Computed values

full-Heusler MnCo₂Al by r²SCAN → a 5.661 angstrom, volumetric mass density 7.313 g cm⁻³, average distance from each atom to its closest neighbor 2.451 angstrom [experiment: a = 5.756 Å (L2_1)]
WTiSn₂Se₈ in C2/m, monoclinic, under biaxial strain of +0.5% in the (001) plane by r²SCAN → a 13.13 angstrom, lattice parameter b 7.863 angstrom, lattice parameter c 7.197 angstrom, volumetric mass density 5.880 g cm⁻³, average distance from each atom to its closest neighbor 2.583 angstrom, shortest Sn–neighbor distance in the first coordination shell 2.748 angstrom
Ta₃Nb₂C₅ in Immm, orthorhombic, under biaxial strain of +2.25% in the (010) plane by r²SCAN → a 3.229 angstrom, lattice parameter b 4.442 angstrom, lattice parameter c 16.16 angstrom, volumetric mass density 11.30 g cm⁻³, average distance from each atom to its closest neighbor 2.221 angstrom, shortest Nb–neighbor distance in the first coordination shell 2.221 angstrom
NaCaIrH₆ in I4̄m2, tetragonal by HSE → a 5.085 angstrom, lattice parameter c 7.198 angstrom, volumetric mass density 4.662 g cm⁻³, average distance from each atom to its closest neighbor 1.865 angstrom
InGa₃BAs₅ in R3m, rhombohedral by r²SCAN → a 3.955 angstrom, lattice parameter c 48.89 angstrom, volumetric mass density 5.335 g cm⁻³, average distance from each atom to its closest neighbor 2.365 angstrom, shortest Ga–neighbor distance in the first coordination shell 2.429 angstrom, distance from Ga to its farthest first-shell neighbor 2.450 angstrom
ScZrP₂ in R3̄m, rhombohedral, under uniaxial strain of -1.2% in the [0001] direction by r²SCAN → a 3.755 angstrom, lattice parameter c 18.20 angstrom, volumetric mass density 4.442 g cm⁻³, average distance from each atom to its closest neighbor 2.644 angstrom, shortest P–neighbor distance in the first coordination shell 2.642 angstrom, distance from P to its farthest first-shell neighbor 2.649 angstrom
Mg4Nb4FeRu3Ni4 in P-43m by r²SCAN → a 6.122 angstrom, volumetric mass density 7.689 g cm⁻³, average distance from each atom to its closest neighbor 2.632 angstrom
Li₃N in P6/mmm, hexagonal by GGA-PBEsol → a 3.609 angstrom, lattice parameter c 3.849 angstrom, volumetric mass density 1.332 g cm⁻³, average distance from each atom to its closest neighbor 2.004 angstrom, shortest N–neighbor distance in the first coordination shell 1.925 angstrom, distance from N to its farthest first-shell neighbor 2.084 angstrom [experiment: a = 3.665, c = 3.889 Å, density = 1.3 g/cm³]